Calculated properties

1. yttrium scandium aluminum nitride YScAlN3 [No. 44], under an applied pressure of 4 GPa: PBEsol V/N 11.2 A^3/atom
2. calcium copper oxide CaCuO2 [No. 63]: LDA V/N 11.9 A^3/atom
3. WZ indium phosphide: SevenNet-l3i5 (machine-learned potential) single-crystal elastic constant C44 32.14 GPa, polycrystalline Poisson's ratio ν (Hill average) 0.255, estimated Vickers hardness (empirical correlation) 5.344 GPa, longitudinal sound velocity vl (polycrystalline) 4.847 km/s, vt (polycrystal) 2.781 km/s, Debye temperature (elastic) 308.7 K [measured: InP (F-43m): microindentation hardness 4.1 GPa, longitudinal speed of sound 5.13 km/s, transverse speed of sound 3.1 km/s; InP (zincblende, F-43m): Poisson's ratio 0.37 (single crystal, 300 K, stress and strain within (111) plane, derived from measured elastic constants, ultrasound velocity), Debye temperature 321 K (0 K)]
4. IrPdNi2Si4 [Pm]: PBEsol theoretical density 8.374 g cm⁻³, average nearest-neighbor distance 2.318 Å, unit-cell edge length a 5.371 Å, unit-cell parameter b 3.321 Å, lattice constant c 5.874 Å, interaxial angle β in the conventional cell 90.25 degrees